At the WC level, GeLa3 (Pm-3m) (on the lattice of La3Sn) shows a density of states within about 0.2 eV of the Fermi level of 1.306 states/eV per atom.
At the LDA level, WNbS2Se2 (P-6m2) shows a density of states within about 0.2 eV of the Fermi level of 0.464 states/eV per atom.
According to GGA-PBEsol, NbRh2Al (P4/mmm) (on the lattice of MoRh2Al) has a density of states within about 0.2 eV of the Fermi level of 0.520 states/eV per atom, a mean Fermi velocity of 5.952 10⁵ m/s, a Drude plasma energy (mean over directions) of 6.577 eV, a Drude plasma energy (in the basal plane) of 6.462 eV, a Drude plasma energy (along c) of 6.801 eV and a resistivity times mean free path, ρλ (mean over directions) of 7.989 10⁻¹⁶ Ω m².
According to r²SCAN, hexagonal OZr has a density of states within about 0.2 eV of the Fermi level of 0.029 states/eV per atom.
According to r²SCAN, LaNi2As2 (I4/mmm) (+0.75% biaxial strain in the (001) plane) has a density of states within about 0.2 eV of the Fermi level of 0.451 states/eV per atom, an energy relative to the unstrained cell of 0.363 meV/atom and a mean in-plane stress, positive in tension of 0.582 GPa.
According to r²SCAN+D3(BJ), HfSe2Te2Zr (C2/m) (-0.8% biaxial strain in the (100) plane) has a density of states within about 0.2 eV of the Fermi level of 0.104 states/eV per atom, an energy relative to the unstrained cell of 1.323 meV/atom and a mean in-plane stress, positive in tension of -0.883 GPa.
According to GGA-PBEsol, AgTiZr2 (P4_2/mmc) has a density of states within about 0.2 eV of the Fermi level of 1.313 states/eV per atom, a shear modulus (Hill average) of 46.94 GPa, a Young's modulus (Hill average) of 124.1 GPa, an elastic constant C11 of 207.0 GPa, an elastic constant C12 of 71.35 GPa and an elastic constant C13 of 67.99 GPa.
At the rSCAN level, Ag5ScSi (P4/mmm) shows a density of states within about 0.2 eV of the Fermi level of 0.485 states/eV per atom.
According to HSE, CoGe2 (Fm-3m) has a density of states within about 0.2 eV of the Fermi level of 0.369 states/eV per atom and a mean Fermi velocity of 8.117 10⁵ m/s.
According to r²SCAN, BaGa2 (Fd-3m) has a density of states within about 0.2 eV of the Fermi level of 0.542 states/eV per atom, a Drude plasma energy (mean over directions) of 5.440 eV and a resistivity times mean free path, ρλ (mean over directions) of 12.71 10⁻¹⁶ Ω m².
According to TASK, AsBiHg (R3m) (on the lattice of HgSbAs) has a density of states within about 0.2 eV of the Fermi level of 0.231 states/eV per atom and a mean Fermi velocity of 8.127 10⁵ m/s.
At the HSE level, Cu2In (C2/c) (+1.2% biaxial strain in the (010) plane) shows a density of states within about 0.2 eV of the Fermi level of 0.250 states/eV per atom, an energy relative to the unstrained cell of 1.747 meV/atom and a mean in-plane stress, positive in tension of 1.471 GPa.
At the HISS level, Ge2Pt (Pnnm) (+1% biaxial strain in the (001) plane) shows a density of states within about 0.2 eV of the Fermi level of 0.267 states/eV per atom, an energy relative to the unstrained cell of 3.683 meV/atom and a mean in-plane stress, positive in tension of 3.331 GPa.
According to HSE, RuScSi (P-62m) has a density of states within about 0.2 eV of the Fermi level of 0.133 states/eV per atom.
At the r²SCAN+rVV10 level, AgAuZr2 (Pmm2) shows a density of states within about 0.2 eV of the Fermi level of 0.936 states/eV per atom and a mean Fermi velocity of 3.604 10⁵ m/s.
According to r²SCAN+SOC, B11 TiAu (P4/nmm) has a density of states within about 0.2 eV of the Fermi level of 0.509 states/eV per atom and a mean Fermi velocity of 4.313 10⁵ m/s.
At the optPBE-vdW level, Al2NiPt (P4/mmm) shows a density of states within about 0.2 eV of the Fermi level of 0.417 states/eV per atom and a mean Fermi velocity of 6.738 10⁵ m/s.
According to r²SCAN+SOC, CrNb (Pm-3m) has a density of states within about 0.2 eV of the Fermi level of 0.860 states/eV per atom.
According to WC, Cd3O4Sr (Pm-3m) (on the lattice of SrCa3O4) has a density of states within about 0.2 eV of the Fermi level of 0.185 states/eV per atom.
According to HSE, AsGaIn4Sb4 (R3m) has a density of states within about 0.2 eV of the Fermi level of 0.025 states/eV per atom.
At the r²SCAN+D3(BJ) level, Mo2Ti3 (I4/mmm) shows a density of states within about 0.2 eV of the Fermi level of 1.486 states/eV per atom.
At the vdW-DF2 level, Nb4Ni (Fmmm) shows a density of states within about 0.2 eV of the Fermi level of 1.163 states/eV per atom.
At the GGA-PBEsol level, RhV (Cmmm) shows a density of states within about 0.2 eV of the Fermi level of 0.823 states/eV per atom and a mean Fermi velocity of 2.705 10⁵ m/s.
According to HSE, Ti3AlC (Pm-3m) (-1.2% biaxial strain in the (001) plane) has a density of states within about 0.2 eV of the Fermi level of 0.421 states/eV per atom, an energy relative to the unstrained cell of 5.331 meV/atom and a mean in-plane stress, positive in tension of -5.119 GPa.
At the HSE level, Mo3Ta4 (P6/mmm) (on the lattice of Ta4Cr3) shows a density of states within about 0.2 eV of the Fermi level of 0.790 states/eV per atom.
According to MS0, B4ScTa (Immm) has a density of states within about 0.2 eV of the Fermi level of 0.127 states/eV per atom.
At the HSE level, Ge (I4/mmm) shows a density of states within about 0.2 eV of the Fermi level of 0.401 states/eV per atom and a mean Fermi velocity of 18.21 10⁵ m/s.
According to r²SCAN+D3(BJ)-ATM, AlCa2Ge (Cmcm) has a density of states within about 0.2 eV of the Fermi level of 0.467 states/eV per atom.
At the HSE level, Al2LaPt2 (P4/mmm) shows a density of states within about 0.2 eV of the Fermi level of 0.529 states/eV per atom.
At the v2-sregTM level, ZrSi2CGe2 (Imm2) (+3% biaxial strain in the (100) plane, other dimensions held) shows a density of states within about 0.2 eV of the Fermi level of 0.305 states/eV per atom.
According to HISS, AgAu2Zn (P4/mmm) (at 12 GPa) has a density of states within about 0.2 eV of the Fermi level of 0.231 states/eV per atom and a mean Fermi velocity of 11.87 10⁵ m/s.
At the LDA level, TaNbRu (I4mm) shows a density of states within about 0.2 eV of the Fermi level of 0.958 states/eV per atom and a mean Fermi velocity of 3.800 10⁵ m/s.